Computed values

formula  space group  functional  result
As2 Si1 Sr1  No. 122  r2SCAN+rVV10  incompressibility 52 GPa
Bi1 Sn1 Ti6  No. 200  DFT (r2SCAN)  volume-specific absorption cross-section σ_abs/V of a small sphere in H₂O (400–700 nm) 16 μm²/μm³; volume-specific absorption cross-section σ_abs/V of a small sphere in H₂O (700–1350 nm) 4.6 μm²/μm³
Cu8 Zn3  No. 12  DFT (r2SCAN)  modulus of rigidity 49.6 GPa; Young's modulus 134 GPa; Poisson's ratio σ 0.35; crystal density 8.89 g/cm3; K 147 GPa; A^U 2.5
Cu10 Fe2 S13 Sb4  No. 121  DFT (r2SCAN)  magnitude of ms(Fe) with SOC 3.12 Bohr magnetons